Calculated properties

Compound  Case  Functional  Remark  Initial-state term of ΔEB(W 4f7/2) relative to W attached to 6 F in WF6 gas [eV]
aminated m-HfO2(001) (3.8 μ-NH2 nm⁻², 3.8 μ-OH nm⁻²)  W atom (in F5W; bonded to 5 F, and to N and O of the surface) of reacted WF6 (split into F5H2NW (with NH2 from the slab, on Hf and O) and F (on Hf)), adsorbate coverage of 0.95 per nm²  r2SCAN ΔSCF on r2SCAN+rVV10 geometries  not checked against measurements; the surface is metastable, as it has a lower form; other products may be lower; less sure for a transition metal in a compound  -2.44
clean β-Si3N4(10-10) slab  W atom (in F4W; bonded to 4 F, and to 2 N of the surface) of reacted WF6 (split into F4W (on N) and 2 × F (on Si)), adsorbate coverage of 0.76 per nm²  r2SCAN ΔSCF on r2SCAN+rVV10 geometries  not checked against measurements; other products may be lower; less sure for a transition metal in a compound  -1.20